First-principles data

crystal  symmetry  theory  remark  effective mass of electrons [m₀]
In$_{2}$MnS$_{2}$Se$_{2}$  P1, No. 1  DFT-PBEsol  -  0.11
MgTlO6I  P312  r2SCAN+rVV10  -  0.23
PbZn3S4  P-43m  HISS+SOC  -  0.52
CsH$_{4}$P$_{2}$Rb  Pm, No. 6  DFT-HSE06  -  0.38
AsInSeSn  P3m1, No. 156  r2SCAN+D3(BJ)  -  0.13
Zr2Ir2BiSb  P-4m2  DFT (LDA)  -  0.22
Ba$_{2}$O$_{6}$SmZr  C2/m, No. 12  DFT-PBEsol  doubtful: the gap is so narrow that the bands may be inverted  1.84
HgTe$_{6}$Zn$_{5}$  P3m1, No. 156  DFT-r2SCAN  -  0.09
BrCl$_{2}$Rb  R-3m, No. 166  DFT-r2SCAN  -  1.16
K$_{2}$O$_{4}$Te  I-42m, No. 121  DFT-r2SCAN  -  0.77
CdMgSSe  P-4m2, No. 115  AM05  -  0.16
Cd$_{4}$SeTe$_{5}$Zn$_{2}$  P3m1, No. 156  DFT-PBEsol  -  0.06
Ag$_{2}$BiCl$_{6}$Na  R3, No. 146  DFT (LDA)  -  0.93
CaO$_{2}$P$_{2}$Sc$_{2}$Sr  Pm, No. 6  SG4  doubtful  0.95
HfO$_{8}$Zr$_{3}$  P1, No. 1  DFT-r2SCAN  -  1.54
Ba$_{2}$CdS$_{4}$Sr  P2/m, No. 10  WC  -  0.22